First-principles data

formula & symmetry & functional & shear modulus (VRH average) [GPa] & modulus of elasticity (Hill average) [GPa] & Poisson's ratio from the Hill-averaged bulk and shear moduli & Vickers hardness predicted by an empirical model [GPa] & longitudinal acoustic velocity (polycrystalline average) [km s⁻¹] & v_t (polycrystal) [km s⁻¹] \\
\hline
GeSi13 & Cm & Tersoff (force field) & 52.40 & 133.0 & 0.269 & 7.912 & 8.036 & 4.516 \\